DFT results

Task: estimate the GW (G0W0 from LDA) result for HfSnS4 (No. 164) (at 2 GPa).
Answer: theoretical band gap 1.57 eV

Q: What does PET-OMat-S (machine-learned potential) give for PtFe3SiS2 (R-3m) (remark: doubtful: it relaxed to a cell whose proportions differ from the given one's by over 8%)?
A: The elastic constant C44 is 74.23 GPa.

Task: estimate the revPBE result for CrSb (No. 194) (started as wurtzite) (remark: doubtful: it includes the strain energy of another functional's geometry).
Answer: energy relative to the P63/mmc structure 271.7 meV/atom

Task: estimate the GFN1-xTB (tight binding) result for TiMoS4 (No. 187) (remark: doubtful: it relaxed to a cell whose proportions differ from the given one's by over 8%).
Answer: shear modulus (Hill average) 18.72 GPa, Young's modulus (Hill average) 50.37 GPa, elastic constant C11 139.1 GPa, elastic constant C12 49.68 GPa and elastic constant C13 15.11 GPa

Q: What does PBEsol give for KInP2S7 (C2) (-2.25% biaxial strain in the (001) plane)?
A: The theoretical smallest direct gap is 1.955 eV.

Q: What does PBEsol give for PbHg2SeTe2 (No. 44) (on the lattice of PbCd2SeTe2)?
A: The theoretical band gap is 0.31 eV.

Q: What does PBEsol give for TaW3Si8 (No. 139) (+3% uniaxial strain along [001])?
A: The density of states within about 0.4 eV of the Fermi level is 0.244 states/eV per atom.

Task: estimate the PBEsol result for K2BiSbTe4 (C2/m) (on the lattice of Tl2BiSbTe4).
Answer: mean distance to the nearest neighbour 3.128 Å and mean distance from the K site to its 6 nearest neighbours 3.361 Å

Task: estimate the PBE result for Ni3Ag3GaBi (No. 25) (at 2.5 GPa).
Answer: volume 16.5 Å³/atom

Q: What does LDA give for SnGe2SiO8 (C2/m) (+3% biaxial strain in the (001) plane, other dimensions held)?
A: The hole mass (harmonic mean over directions) is 1.435 m_e, the energy relative to the unstrained cell is 30.13 meV/atom and the mean in-plane stress, positive in tension is 16.12 GPa.

Task: estimate the rev-vdW-DF2 result for PdAs6H12O4 (C2/m).
Answer: theoretical smallest direct gap 1.216 eV

Q: What does PBEsol give for GeSi15 (Amm2) (-0.8% biaxial strain in the (010) plane)?
A: The longest distance from Si to its first shell of neighbours is 2.394 Å and the strain normal to the (010) plane is 0.438 %.